Relaxed structures from a DFT study of an O vacancy near the interface of GeO2 on Ge(001)

They can include metastable forms and reference structures, such as a clean host or a free molecule. Learned potentials proposed many of the starting structures, and made any amorphous part.

A periodic cell (Ge124H6O62, charge +2), relaxed in r2SCAN:
192
Lattice="11.3532 0 0 0 11.3532 0 0.4811 -0.3806 28.5721" pbc="T T T"
H 4.345 9.291 0.042
O 4.989 4.844 0.112
O 5.783 0.549 0.571
O 3.152 2.829 0.838
O 8.577 8.24 0.791
H 11.147 5.424 0.996
Ge 7.195 1.36 1.283
Ge 2.018 7.424 1.254
Ge 9.761 9.483 1.297
Ge 1.963 1.647 1.446
Ge 4.273 4.034 1.505
Ge 10.172 4.361 1.496
Ge 3.853 9.165 1.464
Ge 7.444 7.112 1.625
Ge 0.199 8.394 2.652
Ge 3.059 11.173 2.708
Ge 8.6 11.2 2.651
Ge 0.166 2.762 2.75
Ge 5.915 2.784 2.827
Ge 2.932 5.65 2.752
Ge 5.731 8.363 2.843
Ge 8.741 5.598 3.005
Ge 4.492 1.256 4.144
Ge 10.069 1.27 4.08
Ge 1.522 9.879 4.137
Ge 1.546 4.201 4.179
Ge 10.211 7.048 4.243
Ge 7.183 9.865 4.152
Ge 7.262 4.173 4.297
Ge 4.401 6.915 4.264
Ge 3.022 2.731 5.537
Ge 8.711 2.697 5.608
Ge 2.961 8.429 5.586
Ge 8.676 8.461 5.571
Ge 0.116 11.259 5.59
Ge 0.201 5.596 5.688
Ge 5.816 5.552 5.71
Ge 5.856 11.258 5.667
Ge 1.574 1.334 6.96
Ge 10.108 4.148 7.024
Ge 7.274 7.03 7.004
Ge 4.402 9.827 7.012
Ge 10.068 9.853 7.033
Ge 7.286 1.317 7.053
Ge 4.4 4.11 7.057
Ge 1.608 7.014 7.07
Ge 2.983 -0.082 8.416
Ge 0.189 2.736 8.447
Ge 8.676 5.593 8.427
Ge 8.683 -0.094 8.505
Ge 5.849 2.724 8.48
Ge 3.014 5.571 8.491
Ge 0.144 8.423 8.465
Ge 5.846 8.425 8.451
Ge 7.266 4.19 9.846
Ge 1.588 9.849 9.836
Ge 4.402 1.308 9.858
Ge 10.129 1.331 9.879
Ge 1.583 4.145 9.887
Ge 4.453 6.999 9.877
Ge 10.076 6.993 9.87
Ge 7.242 9.841 9.893
Ge 0.195 -0.11 11.299
Ge 5.796 -0.098 11.313
Ge 3.02 2.733 11.327
Ge 8.708 2.799 11.267
Ge 5.856 5.573 11.32
Ge 11.499 5.566 11.296
Ge 3.024 8.447 11.274
Ge 8.661 8.413 11.324
Ge 7.234 1.401 12.603
Ge 1.597 7.006 12.627
Ge 1.626 1.274 12.724
Ge 4.439 4.163 12.746
Ge 7.233 7 12.748
Ge 10.131 9.824 12.697
Ge 10.106 4.167 12.757
Ge 4.392 9.848 12.767
Ge 8.649 -0.017 13.965
Ge 11.567 2.691 14.132
Ge 2.972 5.612 14.108
Ge 11.59 8.379 14.115
Ge 5.88 2.742 14.176
Ge 8.688 5.625 14.186
Ge 5.778 8.395 14.196
Ge 3.002 -0.096 14.271
Ge 7.299 9.894 15.37
Ge 10.087 1.263 15.464
Ge 1.618 4.145 15.504
Ge 4.536 1.274 15.643
Ge 7.267 4.211 15.594
Ge 10.186 6.995 15.572
Ge 4.242 7.051 15.639
Ge 1.549 9.794 15.659
Ge 9.15 8.953 16.626
Ge 8.964 2.938 16.842
Ge 10.935 10.745 16.796
Ge 3.338 3.035 16.902
Ge 11.375 5.319 16.934
Ge 5.625 5.499 16.924
Ge 6.014 -0.182 16.974
Ge 2.911 8.478 17.284
O 10.134 4.138 17.36
O 4.49 4.257 17.491
H 6.91 0.695 17.846
O 6.284 6.484 18.235
O 8.327 8.73 18.179
H 0.64 5.719 18.252
O 11.263 -0.061 18.45
O 8.496 2.194 18.374
O 2.609 2.391 18.368
Ge 4.643 9.773 18.441
O 1.954 7.678 18.599
O 3.741 11.028 19.309
O 10.578 7.435 19.427
O 6.718 3.95 19.554
Ge 9.114 8.386 19.709
O 5.416 8.776 19.687
Ge 6.269 7.255 19.818
Ge 8.221 3.069 19.866
Ge 0.809 8.167 19.874
Ge 2.611 2.99 20.013
Ge 11.29 10.42 19.984
O 1.058 3.732 20.244
O 9.585 4.078 20.243
O 3.806 4.243 20.213
O 9.633 9.908 20.414
O 7.86 7.511 20.524
Ge 5.46 4.424 20.709
Ge 3.903 0.258 20.949
O 5.581 6.145 20.991
O 0.589 0.235 21.073
O 2.906 1.675 21.116
O 7.987 1.926 21.153
O 5.571 0.669 21.28
Ge 10.992 3.825 21.254
O 1.224 7.526 21.462
O 3.426 10.273 21.948
Ge 6.511 1.903 22.089
O 5.789 3.5 22.151
O 11.019 5.227 22.249
O 10.77 2.481 22.324
Ge 11.413 0.891 22.602
O 5.631 8.432 22.564
Ge 0.423 6.68 22.784
O 10.17 -0.156 23.191
Ge 4.387 9.524 23.199
O 10.399 7.507 23.542
O 1.374 0.92 23.75
O 6.942 1.544 23.722
O 3.415 2.868 23.67
O 7.663 6.418 23.677
Ge 6.083 7.189 23.747
O 1.677 6.286 23.946
O 4.644 6.156 23.965
H 3.925 3.579 24.078
O 3.201 8.655 24.138
O 5.017 10.847 24.153
Ge 6.568 0.109 24.63
Ge 2.101 2.246 24.623
Ge 9.2 6.71 24.573
Ge 3.174 6.964 24.565
O 7.934 10.372 24.564
Ge 9.553 -0.299 24.823
O 0.904 3.505 24.81
O 9.983 5.239 25.12
O 6.012 8.255 25.154
H 9.557 0.995 25.611
O 10.428 9.755 25.585
Ge 11.213 4.306 25.939
O 8.713 7.617 26.006
O 2.76 1.589 26.107
O 6.441 0.673 26.285
O 3.092 6.739 26.305
Ge 7.076 8.018 26.501
O 1.679 10.212 26.459
O 10.376 3.002 26.78
Ge 11.515 9.46 26.883
O 11.785 7.739 26.953
Ge 2.642 0.161 27.082
O 0.859 5.091 27.161
O 6.364 6.615 27.265
Ge 1.714 6.62 27.397
O 6.893 9.445 27.5
O 4.187 10.779 27.462
Ge 5.93 10.932 27.531
O 8.093 4.34 27.638
Ge 9.341 3.221 28.18
Ge 6.934 5.419 28.405
O 10.815 9.941 28.426
O 1.775 0.604 28.542
O 8.6 1.646 28.506

A periodic cell (Ge124H6O62, charge +2), relaxed in r2SCAN:
192
Lattice="11.3532 0 0 0 11.3532 0 0.4811 -0.3806 28.5721" pbc="T T T"
H 4.333 9.313 0.049
O 4.995 4.842 0.11
O 5.832 0.61 0.481
O 3.134 2.862 0.832
O 8.546 8.258 0.793
H 11.135 5.498 1.061
Ge 7.209 1.393 1.279
Ge 2.025 7.431 1.28
Ge 9.74 9.495 1.289
Ge 1.949 1.67 1.423
Ge 4.265 4.052 1.51
Ge 10.164 4.409 1.507
Ge 3.843 9.186 1.471
Ge 7.42 7.128 1.635
Ge 0.176 8.409 2.644
Ge 8.582 11.214 2.648
Ge 0.145 2.783 2.737
Ge 3.026 11.196 2.705
Ge 5.893 2.793 2.826
Ge 2.925 5.66 2.769
Ge 5.708 8.379 2.854
Ge 8.707 5.616 3.018
Ge 4.452 1.282 4.15
Ge 10.036 1.301 4.076
Ge 1.48 9.909 4.136
Ge 1.513 4.223 4.182
Ge 10.173 7.078 4.25
Ge 7.151 9.893 4.157
Ge 7.217 4.198 4.304
Ge 4.369 6.944 4.281
Ge 2.978 2.757 5.547
Ge 11.424 -0.062 5.594
Ge 8.669 2.724 5.605
Ge 2.916 8.459 5.586
Ge 8.633 8.491 5.58
Ge 5.813 -0.071 5.669
Ge 0.159 5.622 5.688
Ge 5.775 5.577 5.724
Ge 1.516 1.373 6.975
Ge 10.05 4.184 7.026
Ge 7.218 7.066 7.019
Ge 4.346 9.861 7.017
Ge 10.012 9.895 7.044
Ge 7.233 1.355 7.053
Ge 4.342 4.148 7.071
Ge 1.553 7.053 7.073
Ge 2.921 -0.052 8.421
Ge 8.617 5.626 8.436
Ge 8.619 -0.051 8.515
Ge 5.791 2.757 8.482
Ge 11.473 2.781 8.46
Ge 2.949 5.613 8.503
Ge 5.776 8.458 8.465
Ge 11.44 8.462 8.47
Ge 4.33 1.35 9.855
Ge 10.056 1.379 9.897
Ge 1.499 4.21 9.904
Ge 7.191 4.233 9.854
Ge 4.369 7.046 9.905
Ge 10.01 7.036 9.873
Ge 1.519 9.892 9.852
Ge 7.162 9.89 9.899
Ge 5.699 -0.06 11.323
Ge 11.479 -0.06 11.315
Ge 2.934 2.775 11.31
Ge 8.625 2.849 11.287
Ge 5.771 5.607 11.333
Ge 11.423 5.64 11.335
Ge 2.929 8.49 11.316
Ge 8.589 8.458 11.311
Ge 7.13 1.445 12.604
Ge 1.555 1.336 12.738
Ge 4.317 4.202 12.743
Ge 1.487 7.092 12.718
Ge 7.152 7.059 12.728
Ge 10.053 9.864 12.693
Ge 10.017 4.231 12.777
Ge 4.279 9.912 12.803
Ge 8.565 0.015 13.93
Ge 11.497 2.759 14.14
Ge 2.865 5.636 14.145
Ge 5.735 2.762 14.165
Ge 8.596 5.713 14.193
Ge 5.69 8.437 14.177
Ge 11.474 8.504 14.227
Ge 2.873 -0.032 14.338
Ge 7.225 9.929 15.334
Ge 10.015 1.288 15.408
Ge 7.103 4.283 15.501
Ge 1.495 4.201 15.59
Ge 4.144 7.115 15.611
Ge 10.068 7.069 15.646
Ge 4.433 1.31 15.708
Ge 1.419 9.928 15.837
Ge 8.825 3.005 16.64
Ge 8.986 8.997 16.709
Ge 5.505 5.546 16.897
Ge 5.93 -0.216 16.956
Ge 3.213 3.075 16.982
Ge 11.221 5.384 17.016
Ge 10.656 10.85 16.989
O 9.89 4.238 17.305
Ge 2.776 8.435 17.296
O 4.336 4.356 17.489
H 6.799 0.627 17.883
O 8.395 2.205 18.168
O 6.289 6.342 18.263
O 8.132 8.935 18.267
H 0.354 5.76 18.397
Ge 4.617 9.623 18.365
O 2.437 2.549 18.488
O 1.777 7.665 18.511
O 10.33 0.205 18.622
O 3.861 11 19.201
O 10.507 7.912 19.487
Ge 8.706 3.012 19.668
O 5.316 8.618 19.673
O 7.418 4.17 19.761
Ge 6.222 7.131 19.837
Ge 8.939 8.537 19.789
Ge 0.835 8.695 19.896
O 10.33 3.497 19.975
Ge 2.897 2.863 20.149
O 4.527 3.483 20.061
Ge 9.838 0.102 20.281
O 7.81 7.427 20.512
Ge 5.938 4.224 20.729
O 8.478 1.5 20.766
O 8.957 10.048 20.751
Ge 4.085 0.104 20.856
O 1.685 3.881 20.878
O 5.814 0.509 21.023
O 5.603 5.914 20.983
O 11.289 0.549 21.112
O 2.982 1.42 21.128
Ge 11.357 3.885 21.367
O 1.139 7.814 21.488
O 3.603 10.103 21.817
Ge 6.919 1.531 21.874
O 10.941 5.453 21.912
O 6.468 3.205 22.061
O 5.686 8.207 22.535
O 10.896 2.796 22.649
Ge 0.387 6.82 22.676
Ge 11.319 1.107 22.79
Ge 4.47 9.352 23.118
O 10.056 0.154 23.465
O 7.35 1.108 23.475
O 10.336 7.503 23.536
O 1.45 0.939 23.675
O 3.542 2.872 23.661
O 7.664 6.247 23.765
O 1.626 6.267 23.833
Ge 6.091 7.03 23.801
O 5.159 10.734 23.95
O 4.62 6.037 24.003
H 3.94 3.661 24.054
O 3.266 8.579 24.105
Ge 6.705 -0.131 24.539
Ge 3.121 6.883 24.515
Ge 2.229 2.216 24.602
Ge 9.228 6.636 24.589
O 8.05 10.115 24.703
O 1.095 3.498 24.922
O 10.106 5.191 25.062
O 6.048 8.189 25.134
Ge 9.582 10.951 25.058
O 10.678 9.686 25.506
O 2.894 1.444 26.015
Ge 11.288 4.266 25.959
O 8.755 7.547 26.028
O 6.487 0.598 26.121
H 9.444 0.711 26.072
O 3.038 6.674 26.256
Ge 7.119 7.992 26.492
O 1.815 10.049 26.594
O 10.39 2.981 26.764
Ge 11.593 9.383 26.937
Ge 2.718 0.095 27.085
O 11.773 7.663 27.074
O 0.867 5.039 27.237
O 6.369 6.617 27.269
Ge 1.742 6.561 27.442
O 4.279 10.755 27.436
O 6.948 9.436 27.471
Ge 6.012 10.938 27.463
O 8.107 4.359 27.623
Ge 9.371 3.259 28.172
Ge 6.939 5.421 28.41
O 10.77 9.942 28.391
O 1.813 0.633 28.488
O 8.644 1.684 28.524

A periodic cell (Ge124H6O62), relaxed in r2SCAN:
192
Lattice="11.3532 0 0 0 11.3532 0 0.4811 -0.3806 28.5721" pbc="T T T"
O 4.976 4.849 0.109
H 4.324 9.303 0.052
O 5.781 0.553 0.595
O 3.155 2.808 0.823
O 8.574 8.214 0.78
H 11.144 5.409 1.002
Ge 7.207 1.349 1.321
Ge 2.023 7.42 1.278
Ge 9.756 9.461 1.304
Ge 1.976 1.63 1.467
Ge 4.269 4.019 1.508
Ge 10.178 4.346 1.526
Ge 3.852 9.161 1.482
Ge 7.446 7.099 1.651
Ge 0.188 8.383 2.649
Ge 2.931 5.619 2.745
Ge 3.055 11.162 2.727
Ge 8.597 11.169 2.652
Ge 0.173 2.736 2.758
Ge 5.91 2.779 2.824
Ge 5.726 8.342 2.85
Ge 8.738 5.585 3.021
Ge 10.062 1.245 4.089
Ge 4.494 1.245 4.164
Ge 1.544 4.182 4.195
Ge 7.179 9.842 4.172
Ge 1.512 9.859 4.15
Ge 7.254 4.156 4.312
Ge 4.386 6.891 4.27
Ge 10.211 7.035 4.263
Ge 3.015 2.708 5.533
Ge 8.698 2.673 5.599
Ge 2.947 8.399 5.578
Ge 8.669 8.44 5.568
Ge 0.103 11.235 5.59
Ge 5.803 5.529 5.707
Ge 0.192 5.569 5.683
Ge 5.851 11.241 5.664
Ge 1.565 1.31 6.964
Ge 10.095 4.122 7.026
Ge 7.261 7.009 7.007
Ge 4.388 9.801 7.008
Ge 10.056 9.828 7.046
Ge 7.281 1.295 7.065
Ge 4.389 4.084 7.065
Ge 1.595 6.985 7.079
Ge 0.174 2.711 8.428
Ge 8.656 5.562 8.405
Ge 5.826 8.402 8.432
Ge 2.967 11.233 8.392
Ge 5.836 2.695 8.469
Ge 3 5.542 8.482
Ge 11.481 8.391 8.453
Ge 8.671 11.236 8.498
Ge 4.385 1.265 9.845
Ge 7.257 4.161 9.842
Ge 1.574 9.815 9.832
Ge 10.123 1.308 9.879
Ge 1.568 4.11 9.886
Ge 4.441 6.97 9.872
Ge 10.044 6.961 9.864
Ge 7.215 9.818 9.888
Ge 8.695 2.768 11.247
Ge 3.009 8.415 11.249
Ge 5.77 -0.129 11.299
Ge 11.54 -0.139 11.274
Ge 3.001 2.675 11.292
Ge 5.845 5.543 11.29
Ge 11.468 5.53 11.26
Ge 8.62 8.382 11.295
Ge 7.215 1.374 12.597
Ge 1.568 6.965 12.595
Ge 1.617 1.226 12.737
Ge 4.437 4.101 12.695
Ge 10.091 4.133 12.749
Ge 10.09 9.809 12.656
Ge 7.199 6.971 12.752
Ge 4.368 9.809 12.767
Ge 8.622 -0.05 13.938
Ge 2.938 5.513 13.998
Ge 11.535 8.357 14.033
Ge 11.54 2.639 14.1
Ge 5.872 2.723 14.156
Ge 8.666 5.594 14.153
Ge 5.717 8.35 14.194
Ge 2.989 -0.159 14.285
Ge 7.276 9.847 15.346
Ge 10.034 1.263 15.464
Ge 1.623 4.08 15.463
Ge 10.164 6.984 15.526
Ge 4.533 1.252 15.636
Ge 7.263 4.203 15.606
Ge 4.157 6.917 15.562
Ge 1.442 9.734 15.627
Ge 9.138 8.938 16.591
Ge 8.989 2.979 16.85
Ge 11.405 5.325 16.833
Ge 10.889 10.74 16.756
Ge 6.184 -0.038 16.919
Ge 3.357 3.015 16.88
Ge 5.601 5.494 16.89
Ge 2.596 8.141 17.188
O 10.179 4.169 17.38
O 4.507 4.226 17.507
O 4.042 9.114 17.485
H 7.182 0.919 17.554
H 0.753 5.781 18.107
O 6.243 6.523 18.193
O 8.36 8.755 18.185
O 11.222 -0.095 18.43
O 8.566 2.26 18.422
O 2.657 2.386 18.379
Ge 5.042 10.024 18.59
O 10.685 7.42 19.21
O 3.885 11.081 19.409
O 6.761 4.019 19.581
Ge 0.977 8.067 19.649
Ge 9.227 8.32 19.647
Ge 6.378 7.281 19.769
O 5.656 8.873 19.779
Ge 8.266 3.144 19.895
Ge 11.393 10.336 19.93
Ge 2.657 3.039 19.994
O 1.11 3.813 20.193
O 3.844 4.295 20.232
O 9.622 4.164 20.284
O 8.008 7.369 20.441
O 9.768 9.781 20.454
Ge 5.497 4.508 20.721
O 0.708 0.132 21.047
Ge 3.938 0.348 21.033
O 5.611 6.234 20.962
O 2.91 1.751 21.146
O 8.017 2.028 21.209
Ge 11.06 3.847 21.228
O 5.597 0.783 21.385
O 1.173 7.549 21.363
O 3.472 10.365 22.041
Ge 6.55 2.024 22.159
O 10.855 2.429 22.2
O 5.826 3.621 22.191
O 11.13 5.174 22.321
Ge 11.509 0.855 22.535
O 5.685 8.504 22.613
Ge 0.467 6.703 22.732
O 10.247 -0.153 23.155
Ge 4.452 9.596 23.262
O 10.437 7.501 23.52
O 1.44 0.927 23.718
O 3.447 2.901 23.727
O 7.701 6.456 23.685
O 6.972 1.663 23.797
Ge 6.129 7.243 23.777
O 1.742 6.358 23.887
O 4.687 6.214 23.973
H 3.921 3.629 24.147
O 3.269 8.72 24.199
O 5.088 10.916 24.213
O 7.998 10.459 24.534
Ge 2.112 2.251 24.636
Ge 9.246 6.728 24.577
Ge 3.213 7.016 24.576
Ge 6.638 0.192 24.671
Ge 9.637 -0.262 24.792
O 0.886 3.483 24.811
O 9.993 5.244 25.136
O 6.076 8.292 25.193
H 9.675 1.039 25.568
O 10.474 9.775 25.565
Ge 11.219 4.302 25.956
O 8.769 7.646 26.007
O 2.745 1.584 26.124
O 6.529 0.698 26.343
O 3.11 6.734 26.302
Ge 7.135 8.021 26.54
O 1.706 10.196 26.47
O 10.378 3.005 26.8
O 0.457 7.726 26.909
Ge 11.534 9.448 26.884
Ge 2.668 0.146 27.096
O 0.893 5.085 27.151
O 6.423 6.602 27.263
Ge 1.738 6.622 27.414
O 4.234 10.775 27.401
O 6.948 9.455 27.529
Ge 5.971 10.935 27.555
O 8.088 4.31 27.664
Ge 9.349 3.207 28.216
Ge 6.94 5.402 28.435
O 10.81 9.91 28.416
O 8.623 1.624 28.534
O 1.803 0.563 28.558

A periodic cell (Ge124H6O62), relaxed in r2SCAN:
192
Lattice="11.3532 0 0 0 11.3532 0 0.4811 -0.3806 28.5721" pbc="T T T"
O 10.576 10.252 0.006
O 4.994 4.873 0.144
H 4.341 9.298 0.052
O 5.791 0.492 0.558
O 3.178 2.829 0.835
O 8.621 8.24 0.788
H 11.143 5.393 0.977
Ge 7.188 1.315 1.311
Ge 2.013 7.427 1.263
Ge 1.987 1.647 1.445
Ge 9.804 9.456 1.384
Ge 4.286 4.035 1.534
Ge 10.184 4.343 1.535
Ge 3.858 9.165 1.48
Ge 7.474 7.127 1.639
Ge 0.212 8.367 2.709
Ge 3.059 11.174 2.713
Ge 8.606 11.181 2.672
Ge 0.193 2.747 2.765
Ge 5.921 2.771 2.826
Ge 2.938 5.64 2.754
Ge 5.746 8.359 2.846
Ge 8.753 5.602 3.021
Ge 10.08 1.265 4.1
Ge 4.496 1.253 4.169
Ge 1.558 4.2 4.21
Ge 1.54 9.876 4.167
Ge 7.192 9.854 4.189
Ge 7.272 4.164 4.305
Ge 4.406 6.915 4.274
Ge 10.224 7.027 4.299
Ge 3.035 2.73 5.545
Ge 8.721 2.7 5.609
Ge 2.983 8.432 5.593
Ge 8.689 8.457 5.588
Ge 0.127 11.258 5.601
Ge 5.827 5.547 5.705
Ge 0.212 5.578 5.717
Ge 5.865 11.261 5.676
Ge 1.585 1.338 6.981
Ge 7.28 7.027 7.021
Ge 4.413 9.832 7.038
Ge 7.298 1.325 7.071
Ge 4.412 4.114 7.075
Ge 10.109 4.139 7.056
Ge 1.622 7.023 7.087
Ge 10.081 9.855 7.059
Ge 2.996 -0.075 8.421
Ge 8.681 5.594 8.433
Ge 8.697 -0.08 8.504
Ge 0.198 2.738 8.452
Ge 5.865 2.734 8.482
Ge 3.029 5.585 8.489
Ge 0.164 8.432 8.471
Ge 5.858 8.43 8.452
Ge 4.415 1.322 9.871
Ge 10.141 1.341 9.901
Ge 1.592 4.163 9.89
Ge 7.274 4.2 9.873
Ge 4.466 7.009 9.894
Ge 10.09 6.997 9.877
Ge 1.599 9.869 9.865
Ge 7.256 9.851 9.899
Ge 0.205 -0.083 11.315
Ge 5.816 -0.085 11.3
Ge 3.029 2.76 11.307
Ge 8.73 2.816 11.271
Ge 5.862 5.587 11.327
Ge 11.509 5.575 11.29
Ge 8.681 8.424 11.304
Ge 3.041 8.463 11.272
Ge 7.256 1.412 12.609
Ge 1.606 7.018 12.63
Ge 1.628 1.341 12.741
Ge 7.262 7.016 12.745
Ge 10.134 9.835 12.704
Ge 4.43 4.178 12.758
Ge 10.125 4.186 12.782
Ge 4.414 9.87 12.768
Ge 8.671 -0.004 13.962
Ge 5.887 2.756 14.144
Ge 2.979 5.647 14.109
Ge 0.253 8.401 14.099
Ge 3.01 -0.052 14.225
Ge 11.576 2.738 14.18
Ge 8.699 5.638 14.183
Ge 5.82 8.425 14.166
Ge 7.307 9.934 15.385
Ge 10.1 1.264 15.491
Ge 4.54 1.301 15.622
Ge 1.648 4.206 15.59
Ge 7.257 4.222 15.582
Ge 4.29 7.088 15.601
Ge 10.155 7.074 15.578
Ge 1.557 9.853 15.611
Ge 9.151 9.024 16.653
Ge 8.918 2.911 16.812
Ge 10.984 10.766 16.834
Ge 3.389 3.063 16.893
Ge 11.286 5.364 16.949
Ge 5.636 5.527 16.886
Ge 5.973 -0.172 16.968
Ge 2.909 8.498 17.156
O 10.12 4.103 17.312
O 4.518 4.289 17.523
H 6.853 0.695 17.867
O 6.377 6.462 18.193
O 1.845 7.554 18.235
O 8.38 8.682 18.204
O 8.495 2.166 18.369
O 2.651 2.389 18.355
Ge 4.605 9.752 18.413
O 11.38 -0.126 18.498
O 11.55 5.78 18.73
H 0.595 5.024 19.238
O 3.709 10.999 19.312
O 6.707 3.925 19.537
Ge 0.503 7.655 19.477
O 5.44 8.768 19.633
Ge 9.304 8.2 19.661
Ge 6.347 7.275 19.753
Ge 8.187 3.014 19.86
Ge 11.47 10.115 19.908
Ge 2.624 2.969 19.993
O 1.03 3.706 20.198
O 3.775 4.247 20.241
O 9.574 3.985 20.3
O 9.777 9.767 20.384
O 7.918 7.477 20.499
Ge 5.453 4.457 20.671
Ge 3.837 0.228 20.946
O 5.581 6.175 20.909
O 0.869 -0.205 21.115
O 2.829 1.654 21.109
O 0.955 7.103 21.132
O 7.919 1.9 21.165
O 5.485 0.718 21.283
Ge 10.974 3.592 21.272
O 3.446 10.242 21.973
Ge 6.435 1.936 22.091
O 10.8 2.081 22.078
O 5.773 3.558 22.134
O 11.079 4.849 22.444
Ge 11.606 0.593 22.527
O 5.637 8.401 22.544
Ge 11.711 6.458 22.649
Ge 4.419 9.5 23.21
O 10.44 10.888 23.25
O 10.348 7.311 23.405
O 3.377 2.965 23.632
O 7.615 6.301 23.631
O 1.518 0.878 23.694
O 6.843 1.606 23.737
Ge 6.064 7.128 23.702
O 1.683 6.272 23.778
O 4.612 6.114 23.9
H 3.878 3.678 24.047
O 3.22 8.632 24.14
O 5.049 10.811 24.176
O 7.973 10.435 24.433
Ge 9.162 6.591 24.506
Ge 3.14 6.927 24.496
Ge 6.589 0.127 24.616
Ge 2.121 2.241 24.595
Ge 9.599 -0.287 24.773
O 0.834 3.402 24.816
O 9.907 5.134 25.127
O 6.021 8.188 25.114
H 9.595 1.124 25.326
Ge 11.172 4.244 25.948
O 8.72 7.583 25.892
O 10.222 9.887 25.893
O 2.838 1.606 26.061
O 3.045 6.637 26.221
O 6.502 0.641 26.288
O 1.625 10.319 26.378
Ge 7.099 7.968 26.454
O 10.37 2.949 26.827
O 0.482 7.783 26.808
Ge 11.535 9.5 26.934
Ge 2.672 0.185 27.049
O 0.799 5.108 27.125
O 6.42 6.562 27.231
Ge 1.692 6.623 27.362
O 6.908 9.401 27.44
O 4.205 10.751 27.384
Ge 5.951 10.891 27.514
O 8.096 4.292 27.686
Ge 9.346 3.177 28.239
Ge 6.96 5.41 28.435
O 1.821 0.64 28.508
O 8.609 1.597 28.535
